| Crystal | Space group | Case | Method | Remark | Result |
|---|---|---|---|---|---|
| (001) LiKO surface | Cmce | 9.6 Å thick | r2SCAN meta-GGA | - | ionisation energy 4.22 eV |
| Sc₄AsTe₄ | I4/m | - | HSE06 hybrid DFT | - | E_f -1.39 eV/atom |
| PdTi₂N | R-3m | neutral nitrogen vacancy (VN), 28-atom supercell | DFT (PBEsol) | doubtful: the average over energy may be far from the value at the Fermi level itself, and can even change the other way | average DOS within approximately ±0.4 eV of the Fermi level 0.760 states/eV per atom |
| (10-10) NiCoGe surface | P-62m | 11.4 Å thick | r²SCAN+rVV10 | - | work function Φ 4.73 eV |
| InBaAs | Pnma | substitutional phosphorus impurity at the arsenic site (PAs), 12.5% P doping | vdW-DF2 | - | average DOS within approximately ±0.4 eV of the Fermi level 0.185 states/eV per atom |
| AlCo₂Si₂ | P-3m1 | substitutional tin impurity at the aluminum site (SnAl), on 1 of 9 sublattice sites | HSE06 hybrid DFT | - | substitution energy E_sub 2.15 eV |
| Pd₉WMg₂ | P4/mmm | neutral palladium antisite on the tungsten site (PdW), 48-atom supercell | r²SCAN-L | - | average DOS within approximately ±0.4 eV of the Fermi level 0.786 states/eV per atom |
| MoTa₃S₇Se | R3m | - | OFR2 | - | average DOS within approximately ±0.4 eV of the Fermi level 0.521 states/eV per atom |